First-principles data

Crystal; Symmetry; Method; Calculated band gap [eV]
Rb3TaTeSePo2; Cm, No. 8; HSE06; 1.95